{"formula": "gaseous BCl2(NHMe)", "case": "name: dichloro(methylamino)borane", "xc": "binary-encounter-Bethe (BEB) theory on Hartree-Fock orbitals with an ωB97M-V threshold", "remark": "not checked against measurements", "peak total electron-impact ionization cross section [Å²]": 12.5, "electron energy at the peak of the ionization cross section [eV]": 74}
{"formula": "gaseous NHBr", "case": "name: bromohydridonitrogen", "xc": "binary-encounter-Bethe (BEB) theory on Hartree-Fock orbitals with an ωB97M-V threshold", "remark": "not checked against measurements", "peak total electron-impact ionization cross section [Å²]": 5.84, "electron energy at the peak of the ionization cross section [eV]": 71}
{"formula": "gaseous RuMe2", "case": "name: dimethylruthenium", "xc": "binary-encounter-Bethe (BEB) theory on Hartree-Fock orbitals with an ωB97M-V threshold", "remark": "not checked against measurements; Hartree-Fock's electronic state may differ from DFT's", "peak total electron-impact ionization cross section [Å²]": 12.4, "electron energy at the peak of the ionization cross section [eV]": 72}
{"formula": "gaseous RuCpEt", "case": "name: (cyclopentadienyl)(ethyl)ruthenium", "xc": "binary-encounter-Bethe (BEB) theory on Hartree-Fock orbitals with an ωB97M-V threshold", "remark": "not checked against measurements; Hartree-Fock's electronic state may differ from DFT's", "peak total electron-impact ionization cross section [Å²]": 22.8, "electron energy at the peak of the ionization cross section [eV]": 73}
{"formula": "gaseous Te(OH)(OEt)", "case": "name: ethoxo(hydroxo)tellurium", "xc": "binary-encounter-Bethe (BEB) theory on Hartree-Fock orbitals with an ωB97M-V threshold", "remark": "not checked against measurements", "peak total electron-impact ionization cross section [Å²]": 12.9, "electron energy at the peak of the ionization cross section [eV]": 76}
{"formula": "gaseous GaMe2Ph", "case": "name: dimethyl(phenyl)gallium", "xc": "binary-encounter-Bethe (BEB) theory on Hartree-Fock orbitals with an ωB97M-V threshold", "remark": "not checked against measurements", "peak total electron-impact ionization cross section [Å²]": 21.4, "electron energy at the peak of the ionization cross section [eV]": 74}
{"formula": "gaseous Sn(iPr)", "case": "name: isopropyltin", "xc": "binary-encounter-Bethe (BEB) theory on Hartree-Fock orbitals with an ωB97M-V threshold", "remark": "not checked against measurements", "peak total electron-impact ionization cross section [Å²]": 13.2, "electron energy at the peak of the ionization cross section [eV]": 60}
{"formula": "gaseous thiophene", "xc": "binary-encounter-Bethe (BEB) theory on Hartree-Fock orbitals with an ωB97M-V threshold", "peak total electron-impact ionization cross section [Å²]": 11.9}
{"formula": "gaseous P(OMe)3", "case": "name: trimethoxyphosphine", "xc": "binary-encounter-Bethe (BEB) theory on Hartree-Fock orbitals with an ωB97M-V threshold", "remark": "not checked against measurements", "peak total electron-impact ionization cross section [Å²]": 15.2, "electron energy at the peak of the ionization cross section [eV]": 84}
{"formula": "gaseous Mg(tBu)Cl", "case": "name: (tert-butyl)chloromagnesium", "xc": "binary-encounter-Bethe (BEB) theory on Hartree-Fock orbitals with an ωB97M-V threshold", "remark": "not checked against measurements", "peak total electron-impact ionization cross section [Å²]": 16.8, "electron energy at the peak of the ionization cross section [eV]": 68}
{"formula": "gaseous NiCl(OH)", "case": "name: chloro(hydroxo)nickel", "xc": "binary-encounter-Bethe (BEB) theory on Hartree-Fock orbitals with an ωB97M-V threshold", "remark": "not checked against measurements; Hartree-Fock's electronic state may differ from DFT's", "peak total electron-impact ionization cross section [Å²]": 7.70, "electron energy at the peak of the ionization cross section [eV]": 84}
{"formula": "gaseous GaCl(NH3)", "case": "name: amminechlorogallium", "xc": "binary-encounter-Bethe (BEB) theory on Hartree-Fock orbitals with an ωB97M-V threshold", "remark": "not checked against measurements", "peak total electron-impact ionization cross section [Å²]": 9.77, "electron energy at the peak of the ionization cross section [eV]": 68}